DFT results

We ran HSE06 on r2SCAN geometries on an O atom (bonded to 2 In and 1 Ga; 3.77 Å from the defect) at interstitial H (charge -1; as H on metal; nearest metals In at 1.7 Å, Ga at 1.9 Å, Ga at 2.9 Å, In at 3.4 Å and In at 3.5 Å) in a-InGaZnO₄ (remark: such values missed their lab check; a learned potential made the glass; usually not the lowest form at this charge) and found that its C_Q(¹⁷O) is 6.46 MHz.
We ran r2SCAN-D4//ωB97X-D3(BJ) on the gas-phase dissociative electron attachment e⁻ + AsH(NHMe)2 → AsH(NHMe)⁻ + NHMe (remark: not checked against measurements) and found that its thermochemical reaction threshold ΔE(0 K) is 1.57 eV.
When the reaction CHOH* → CH* + OH* on Al/Rh-terminated RhAl(110) is calculated with r2SCAN+rVV10//rev-vdW-DF2 (remark: the same calculation in rev-vdW-DF2 missed its lab check), the forward barrier Ea,fwd, referenced to the adsorbed reactant is 0.34 eV.
When the aqueous cleavage of the Si-O bond of Si(CH2Cl)(OH)2-OSiH3 (a cluster model of a low-k film or a silane's monolayer) by water (3 further explicit waters, in pure water, associative path) is calculated with PBE0-D3(BJ)/SMD//B3LYP-D4 (remark: this method missed its lab check), the G(reactant complex) − G(separated reactants) at 25 °C is 6.8 kJ/mol, the ΔG(INT1, adduct) at 25 °C relative to separated reactants is 85.7 kJ/mol, the relative Gibbs energy of the adduct INT2 (25 °C, separated reactants as zero) is 79.0 kJ/mol and the ΔG(separated reactants → product complex) at 25 °C is 21.4 kJ/mol.
When an ordered monolayer of the sulfonic acid C12H26O3S (R-SO3H → RSO3* + H*, R = dodecyl, H* on a surface anion) on pristine m-HfO₂(001) (2.53 molecules per nm², 2 per cell) is calculated with BEEF-vdW on rev-vdW-DF2 geometries (remark: not checked against measurements; includes a rearrangement of the surface), the grafting energy per molecule from the vapour onto the ungrafted surface (favourable when negative) is -3.20 eV.
When the reaction benzaldehyde → C7H6O(CH3)* (in which the surface's Si-C bond parts, with what it took from the surface in brackets) on methylated amorphous SiO₂ with 2.8 Si-CH₃/nm² and 1.4 OH/nm² (model of SiOCH) (1.45 nm² cell) is calculated with r2SCAN+rVV10 (remark: not checked against measurements; one patch of a glass that a learned potential made; the slab may have a lower form), the reaction energy before product desorption, relative to the separated reactants is -1.71 eV.
We ran LDA on r2SCAN+rVV10 geometries on Sc substituting for Al paired with an N vacancy at the 180° domain wall on (10-10) in wurtzite AlN (the zigzag inversion boundary IDB*, charge +1, defect at (0.333, 0.667, 0) and (-0.333, 0.333, 0) of the non-polar parent's cell, one defect per 93 Å² of wall, wall moving held flat) (remark: not checked against measurements) and found that its domain-wall motion barrier without the defect, for the same wall area is 2.976 eV.
When an O vacancy binding two H atoms in amorphous In-Zn-O (In:Zn = 2:1) (8 sampled sites that can trap electrons, Fermi level at the conduction band minimum) is calculated with HISS (remark: a learned potential made the glass; not checked against measurements), the percentage of sites whose stable charge state is +2 is 100 %.
When a Zn atom (bonded to 3 O at 2.04 to 2.18 Å and 1 Ga at 2.41 Å; 3.4 Å from the defect's centre; 1.8 Å into the amorphous InGaZnO4 from the interface) at C on O's site with added H (charge +3; 0.3 Å into the amorphous InGaZnO4 from the interface) in a stack of amorphous Al2O3 on amorphous InGaZnO4 is calculated with HSE06 ΔSCF (remark: atoms' shifts narrowly missed their lab check; one small model of the interface; includes a wider rearrangement of the stack; atoms move off their sites; a lower structure may be missing), the defect-induced shift in the Zn 2p binding energy of the same atom is 0.37 eV.
We ran r2SCAN+rVV10//rev-vdW-DF2 on WO2(C2H5)Cl adsorbed on W(110) (remark: the same calculation in rev-vdW-DF2 missed its lab check; some starts fell apart, so it may be short-lived) and found that its E_form (ref. W(s), CH₄(g), HCl(g), H₂O(g), H₂(g)) is -2.80 eV.
We ran HSE06 on an adatom of O on free-standing monolayer MoSi2N4 (remark: not checked against measurements) and found that its neutral-state formation energy with gaseous O₂ as the reference phase is 1.49 eV.
We ran rev-vdW-DF2 on r2SCAN+rVV10 geometries on one H2S molecule on free-standing graphene with a six-atom hole (one ring) whose 6 rim atoms are replaced by O (remark: r2SCAN+rVV10 missed its lab check on the few such cases measured; partly strain, at r2SCAN+rVV10's lattice constant) and found that its permeation transition-state energy relative to the gas phase is 1.05 eV and its energy difference between the permeation transition state and the physisorbed state is 1.29 eV.